Q: What does r²SCAN+rVV10 give for a 6-atom cobalt cluster supported on β-Si₃N₄(10-10) bearing 4.5 NH₂ and 4.5 NH per square nanometre (lowest-lying isomer found, unreacted with the support) (remark: this method missed its lab check; an atom lies within the surface)?
A: The E_b = (E_slab + n E_atom − E_cluster/slab)/n is 2.91 eV, the fragmentation energy into adsorbed clusters of 4 and 2 atoms is 2.69 eV and the fragmentation energy into adsorbed clusters of 3 and 3 atoms is 2.86 eV.

Task: estimate the PBEsol result for a 4-atom Mn cluster on bare Si(100), with buckled dimers (p(2×2)) (lowest form found, unreacted with the surface) (remark: the same calculation in r2SCAN+rVV10 missed its lab check; its magnetic state differs between methods; the flat form isn't level).
Answer: E_b = (E_slab + n E_atom − E_cluster/slab)/n 3.67 eV